First-principles data

(0001)-oriented fluorinated α-Al2O3 with a bridging-F coverage of 15.3 nm⁻², recoil ejection of AlF3 from the surface, AlF3 kicked as a unit along the outward surface normal, shared ligands included, bound by 3 Al-O and 3 F-Al bonds, Al 0.84 Å below the topmost atom, 1.37 nm² supercell, T = 0 K
functional: r²SCAN molecular dynamics
remark: not checked against measurements; may be off, as the trajectory didn't conserve energy well; the threshold for a recoil of one of its atoms alone could be quite different
threshold recoil energy: 6.40 eV
ratio of the threshold recoil energy to the frozen-atom removal energy: 0.70

wurtzite zinc oxide, iridium at the zinc position (IrZn), M_tot = 2 μ_B at q = +1, M_tot = 3 μ_B at q = 0
functional: DD-r²SCAN
remark: a lower electronic state was found; such values missed their lab check
vertical photoionization energy (electron release from charge 0): 2.31 eV
vertical emission energy if radiative (hole capture at charge 0): 1.04 eV

acidic hydrolysis of the SiC or SiCO cluster model SiF3-CH2CH2SiH3 at its Si–C bond by H3O⁺ in the aqueous phase, explicit solvation by 3 further H2O, 1 mol dm⁻³ etchant, by an associative mechanism
functional: ωB97M-V/SMD//B3LYP-D4
remark: this method missed its lab check; the change with temperature is unreliable; probably too high, as the hydronium must stay beside the bond
Gibbs energy barrier at 80 °C (largest rise from the reactants or any minimum reached first): 194.2 kJ/mol
log10 of the Eyring rate per bond in s⁻¹ (80 °C, 1 mol/L of etchant): -15.9
Gibbs energy barrier at 160 °C (largest rise from the reactants or any minimum reached first): 211.7 kJ/mol
log10 of the Eyring rate per bond in s⁻¹ (160 °C, 1 mol/L of etchant): -12.6

P21/c monoclinic ZrO2 with 3.12% Y and 3.12% Gd cation-site substitution and 1.56% compensating O-site vacancies, relaxed lattice parameters and positions (zero stress), one Zr30YGdO63 SQS, no configurational averaging
functional: r²SCAN+rVV10
monoclinic angle: 99.1 degrees
volume per cation site: 35.56 Å³

loss of the cyclic C(CH2)CHCHCHCH ligand from adsorbed Pt(cyclo-C(CH2)CHCHCHCH) to the Pt(111) surface, leaving Pt*
functional: harmonic transition-state theory on r²SCAN+rVV10//rev-vdW-DF2
remark: the same calculation in rev-vdW-DF2 missed its lab check on barriers; an adsorbate's ring lies on the surface, and has nearly left its metal
log10 of the forward rate constant in s⁻¹ (200 °C): 8.4
log10 of the forward rate constant in s⁻¹ (300 °C): 9.1
log10 of the forward rate constant in s⁻¹ (400 °C): 9.6

HfZrO4 (Pc), interstitial N, net spin 0 μB at charge +1 and 1 μB at charge 0
functional: HISS
remark: a lower electronic state was found; such values missed their lab check
vertical photoionization energy (electron release from charge 0): 5.75 eV

cubic boron nitride, nickel at the boron position (NiB), M_tot = 2 μ_B at q = +1, M_tot = 3 μ_B at q = 0
functional: HSE06
remark: such values missed their lab check
relaxation energy (charge +1, from the geometry of charge 0): 0.32 eV
Huang Rhys factor (charge +1, from the geometry of charge 0): 3.1
effective phonon energy (charge +1, along the +1/0 configuration coordinate): 77 meV
relaxation energy (charge 0, from the geometry of charge +1): 0.37 eV
Huang Rhys factor (charge 0, from the geometry of charge +1): 3.5
effective phonon energy (charge 0, along the +1/0 configuration coordinate): 85 meV

amorphous HfO2 layer between (001)-oriented TiN electrodes, added N atom (bonded to 3 Hf at 2.09 to 2.14 Å and 1 Ti at 2.11 Å; 2.2 Å into the amorphous HfO2 from the electrode's outer plane) at interstitial N (2.2 Å into the amorphous HfO2 from the electrode's outer plane) in a stack
functional: LAK ΔSCF on r²SCAN geometries
remark: atoms' shifts narrowly missed their lab check; one small model of the interface; the stack has a lower, rebuilt form; includes a wider rearrangement of the stack
core-level N 1s binding energy (from the Fermi level, calibrated to one measured line): 396.34 eV
core-level N 1s binding-energy shift (relative to the mean line inside the electrode without the defect): -0.72 eV

interstitial nitrogen just below the aluminum-terminated (110) surface of Al3Ti, least strongly bound atom of the N adlayer (10.0 nm⁻², 7 per cell), lowest-energy site at a depth of up to 2.15 Å, other adatoms remaining on the surface
functional: r²SCAN+rVV10 on rescaled rev-vdW-DF2 geometries
remark: the same calculation in rev-vdW-DF2 missed its lab check on pure metals; the layer reconstructs the surface, and other reconstructions may be lower; a whole plane shifted sideways, so it may depend on the slab's size; metastable, as a structure with a displaced host atom lies lower; reference state: metastable, as a structure with a displaced host atom lies over 1 eV lower
energy relative to N on the surface: -0.81 eV

cubic indium oxide, carbon-titanium pair (CO–TiIn), charge +2, C1 symmetry, local vibrational mode: the highest of 2, mainly a stretch of O-C
functional: HSE06 at r²SCAN's lattice
remark: its lab check passed, but had no case like this
harmonic wavenumber: 1110 cm-1

wurtzite AlN(0001) thin film sandwiched between HfN(110) electrodes under short-circuit conditions, 8-cation-layer monodomain film, abrupt interfaces, NaCl-type HfN strained to match
functional: RPBE on r²SCAN+rVV10 geometries
remark: the same calculation in HSE06 missed its lab check
electron barrier (interface that the polarization points away from): 2.43 eV
electron barrier (interface that the polarization points toward): 1.41 eV
hole barrier (interface that the polarization points away from): 1.87 eV
hole barrier (interface that the polarization points toward): 2.89 eV

amorphous In-Ga-Zn-O (In:Ga:Zn = 2:1:2), O atom (bonded to 2 In and 1 Ga; 3.49 Å from the defect) at an O vacancy holding two H (charge +2; as one H on metal and a hydroxyl; the missing O was bonded to 2 In and 1 Zn; nearest metals In at 1.8 Å, Zn at 2.5 Å, Zn at 2.7 Å, In at 2.8 Å and Zn at 3.2 Å)
functional: r2SCAN
remark: such values missed their lab check; a learned potential made the glass; the structure isn't a minimum in HSE06; includes a lasting rearrangement of the glass
quadrupole coupling C_Q of ¹⁷O: 5.36 MHz
field-gradient asymmetry η: 0.41

a-SnO2:H_i, average over sites
functional: HISS + transition-state theory with r²SCAN prefactors
remark: a learned potential made the glass; not checked against measurements
log10 of the lowest-barrier hop's rate per second (charge +1, the proton moves to another O, at 100 °C): 4.5
log10 of the lowest-barrier hop's rate per second (charge +1, the proton moves to another O, at 250 °C): 6.9
log10 of the lowest-barrier hop's rate per second (charge +1, the proton moves to another O, at 400 °C): 8.2

conversion of cyclo[CH(SiH2)CHCHCHCH]* to cyclo[CH(SiH)CHCHCHCH]* plus H* on the (210)-oriented, Si-terminated HfSi slab (axes b < c < a)
functional: harmonic transition-state theory on RPBE//rev-vdW-DF2
log10 of the forward rate constant in s⁻¹ (200 °C): 13.0
log10 of the forward rate constant in s⁻¹ (300 °C): 13.1
log10 of the forward rate constant in s⁻¹ (400 °C): 13.1
log10 of the backward rate constant in s⁻¹ (300 °C, per site at unit coverages): 9.7

tetragonal diplatinum silicide (I4/mmm), fully relaxed (011)[11-1] shear deformation
functional: r2SCAN
remark: past the peak, where the crystal may have given way
strain energy (at 5.7% shear strain): 10.9 meV/atom

first transition state in the aqueous cleavage of the In-O bond of In(OH)2(H2O)-OSn(OH)3 (a cluster model of an oxide of In, Ga, Zn or Sn, such as IGZO or ITO) by HF2⁻, 3 further explicit waters, etchant at 1 mol/L, a path on which the metal first binds the new group; at this point: In-F forms and H transfer
functional: B3LYP-D4/C-PCM
In-O distance (bond to the leaving group): 2.129 Å
magnitude of the imaginary frequency: 60 cm-1
In-F distance (forming bond): 2.925 Å
angle between the forming bond and the bond to the leaving group: 63 degrees